r2SCAN predicts that HfSnGe2O7 in C2 (remark: has imaginary modes) has a high-frequency dielectric constant of 4.14, a refractive index of 2.03, a double refraction of 0.085, a below-bandgap Fresnel reflectance of 0.116, an electronic polarizability of 18.2 Å³ per formula unit and a highest polar longitudinal optical phonon frequency of 909 cm⁻¹.
r2SCAN and r2SCAN+rVV10 predicts that C5H12CuIN2S in P-1 has a high-frequency dielectric constant of 3.22, an ε_ionic of 1.01, a refractive index of 1.79, a double refraction of 0.262, a below-bandgap Fresnel reflectance of 0.081 and an electronic polarizability of 24.3 Å³ per formula unit.
HSE06 gives Sr2BN2F in Pnma a high-frequency dielectric constant of 3.26, a refractive index of 1.81, a double refraction of 0.130, a below-bandgap Fresnel reflectance of 0.083 and an electronic polarizability of 10.1 Å³ per formula unit.
HSE06 gives rhombohedral perovskite PrAlO₃ a high-frequency dielectric constant of 4.12, a refractive index of 2.03, a double refraction of 0.019, a below-bandgap Fresnel reflectance of 0.116 and an electronic polarizability of 6.54 Å³ per formula unit.
HSE06 predicts that SrPtTeO₆ in P312 has a high-frequency dielectric constant of 3.81, a refractive index of 1.95, a double refraction of 0.352, a below-bandgap Fresnel reflectance of 0.104 and an electronic polarizability of 14.8 Å³ per formula unit.
r2SCAN+U and HSE06 gives AgNiFeF₆ in P3̄1c a high-frequency dielectric constant of 2.49, an ε_ionic of 3.61, a refractive index of 1.58, a double refraction of 0.056, a below-bandgap Fresnel reflectance of 0.050 and an electronic polarizability of 9.72 Å³ per formula unit.
r2SCAN predicts that BaMg₂Ti₂O₇ in Imm2 (remark: has imaginary modes) has a high-frequency dielectric constant of 4.62, a refractive index of 2.15, a double refraction of 0.148, a below-bandgap Fresnel reflectance of 0.133, an electronic polarizability of 18.0 Å³ per formula unit and a highest polar longitudinal optical phonon frequency of 783 cm⁻¹.
HSE06 gives ilmenite-type LiTaO₃ in R3̄ a high-frequency dielectric constant of 3.70, a refractive index of 1.92, a double refraction of 0.292, a below-bandgap Fresnel reflectance of 0.100 and an electronic polarizability of 6.32 Å³ per formula unit. In experiments on LiTaO3 (R3c), the electronic permittivity is 4.497 (single crystal, in the basal plane, 300 K, polarized infrared reflectivity), the refractive index is 2.18 (at 633 nm, zero field) and the size of the birefringence is 0.002 (stoichiometric composition).
HSE06 predicts that Na₂NiH₆ in Fm3̄m has a high-frequency dielectric constant of 3.14, a refractive index of 1.77, a double refraction of 0.000, a below-bandgap Fresnel reflectance of 0.078 and an electronic polarizability of 8.65 Å³ per formula unit.
r2SCAN gives Ba₂PN₃ in P1̄ a high-frequency dielectric constant of 5.16, an ε_ionic of 16.9, a refractive index of 2.27, a double refraction of 0.231, a below-bandgap Fresnel reflectance of 0.151 and an electronic polarizability of 14.3 Å³ per formula unit.
r2SCAN predicts that CaEr₂S₄ in Pnma has a high-frequency dielectric constant of 5.60, an ε_ionic of 9.20, a refractive index of 2.37, a double refraction of 0.107, a below-bandgap Fresnel reflectance of 0.165 and an electronic polarizability of 23.4 Å³ per formula unit.
HSE06 predicts that NiSO₄·H₂O in C2/c has a high-frequency dielectric constant of 2.72, a refractive index of 1.65, a double refraction of 0.078, a below-bandgap Fresnel reflectance of 0.060 and an electronic polarizability of 7.48 Å³ per formula unit.
r2SCAN predicts that LaTeF in P-6m2 has a high-frequency dielectric constant of 7.06, an ε_ionic of 10.5, a refractive index of 2.66, a double refraction of 0.136, a below-bandgap Fresnel reflectance of 0.205 and an electronic polarizability of 11.7 Å³ per formula unit.
r2SCAN gives SrHfSi₃O₉ in P6̄c2 a high-frequency dielectric constant of 2.78, an ε_ionic of 5.54, a refractive index of 1.67, a double refraction of 0.015, a below-bandgap Fresnel reflectance of 0.063 and an electronic polarizability of 16.9 Å³ per formula unit.
HSE06 gives alpha-EuB₃O₆ a high-frequency dielectric constant of 3.10, a refractive index of 1.76, a double refraction of 0.088, a below-bandgap Fresnel reflectance of 0.076 and an electronic polarizability of 9.85 Å³ per formula unit.
HSE06 predicts that Sr3MgCoO6 in C2/c has a high-frequency dielectric constant of 4.24, a refractive index of 2.06, a double refraction of 0.045, a below-bandgap Fresnel reflectance of 0.120 and an electronic polarizability of 17.5 Å³ per formula unit.
r2SCAN and r2SCAN+rVV10 gives GaAlSe₃ in Cc a high-frequency dielectric constant of 6.29, an ε_ionic of 3.10, a refractive index of 2.51, a double refraction of 0.057, a below-bandgap Fresnel reflectance of 0.185 and an electronic polarizability of 18.8 Å³ per formula unit.
r2SCAN predicts that Pb₂O₃ in P2₁/c has a high-frequency dielectric constant of 6.52, an ε_ionic of 19.5, a refractive index of 2.55, a double refraction of 0.065, a below-bandgap Fresnel reflectance of 0.191 and an electronic polarizability of 12.1 Å³ per formula unit.
r2SCAN and r2SCAN+rVV10 gives Sr₄Te₂SeS in P2/m a high-frequency dielectric constant of 5.02, an ε_ionic of 5.56, a refractive index of 2.24, a double refraction of 0.013, a below-bandgap Fresnel reflectance of 0.147 and an electronic polarizability of 35.8 Å³ per formula unit.
HSE06 gives La₃ZnAlS₇ in P6₃ a high-frequency dielectric constant of 5.84, a refractive index of 2.42, a double refraction of 0.079, a below-bandgap Fresnel reflectance of 0.172 and an electronic polarizability of 41.2 Å³ per formula unit.
HSE06 gives CaC2-III in C2/m a high-frequency dielectric constant of 3.52, a refractive index of 1.88, a double refraction of 0.128, a below-bandgap Fresnel reflectance of 0.093 and an electronic polarizability of 5.28 Å³ per formula unit. When CaC2 (I4/mmm) is measured, the size of the birefringence is 0.05 (at 589 nm). When CaC2 (phase not stated) is measured, the refractive index is 1.75 (at 589 nm, tetragonal form).
HSE06 gives LiAsSe2 in Cc a high-frequency dielectric constant of 8.61, a refractive index of 2.93, a double refraction of 0.583, a below-bandgap Fresnel reflectance of 0.242 and an electronic polarizability of 15.6 Å³ per formula unit.
HSE06 predicts that Ca₂V₂O₇(O₂) in C2/c has a high-frequency dielectric constant of 2.95, a refractive index of 1.72, a double refraction of 0.132, a below-bandgap Fresnel reflectance of 0.070 and an electronic polarizability of 18.4 Å³ per formula unit.
HSE06 predicts that Cs₃Fe₂F₉ in P6₃/mmc has a high-frequency dielectric constant of 2.28, a refractive index of 1.51, a double refraction of 0.010, a below-bandgap Fresnel reflectance of 0.041 and an electronic polarizability of 18.3 Å³ per formula unit.
r2SCAN predicts that Sr3SF3 in R-3 has a high-frequency dielectric constant of 4.19, an ε_ionic of 5.53, a refractive index of 2.05, a double refraction of 0.031, a below-bandgap Fresnel reflectance of 0.118 and an electronic polarizability of 19.0 Å³ per formula unit.
HSE06 predicts that koettigite (Zn₃(AsO₄)₂·8H₂O) has a high-frequency dielectric constant of 2.70, a refractive index of 1.64, a double refraction of 0.054, a below-bandgap Fresnel reflectance of 0.059 and an electronic polarizability of 26.2 Å³ per formula unit. In experiments on it, the refractive index is 1.638 (koettigite, at 589 nm).
HSE06 gives Ta₂Ir₂InSb in I4̄2d a high-frequency dielectric constant of 15.8, a refractive index of 3.97, a double refraction of 0.007, a below-bandgap Fresnel reflectance of 0.357 and an electronic polarizability of 23.6 Å³ per formula unit.
r2SCAN gives KZnBe₃F₉ in P6̄c2 a high-frequency dielectric constant of 1.86, an ε_ionic of 2.69, a refractive index of 1.36, a double refraction of 0.005, a below-bandgap Fresnel reflectance of 0.024 and an electronic polarizability of 9.56 Å³ per formula unit.
HSE06 gives InTa2F11 in Ibam a high-frequency dielectric constant of 2.25, a refractive index of 1.50, a double refraction of 0.031, a below-bandgap Fresnel reflectance of 0.040 and an electronic polarizability of 17.9 Å³ per formula unit.
HSE06 gives Ba₂Ta₆O₁₅(SeO₃)₂ in C2/m a high-frequency dielectric constant of 3.97, a refractive index of 1.99, a double refraction of 0.110, a below-bandgap Fresnel reflectance of 0.110 and an electronic polarizability of 53.4 Å³ per formula unit.
r2SCAN gives Cs₂PtC₂ in P3̄m1 a high-frequency dielectric constant of 6.27, an ε_ionic of 7.23, a refractive index of 2.50, a double refraction of 1.482, a below-bandgap Fresnel reflectance of 0.184 and an electronic polarizability of 22.3 Å³ per formula unit.
HSE06 predicts that Ag2As2O7 in C2/m has a high-frequency dielectric constant of 4.90, a refractive index of 2.21, a double refraction of 0.764, a below-bandgap Fresnel reflectance of 0.143 and an electronic polarizability of 20.7 Å³ per formula unit.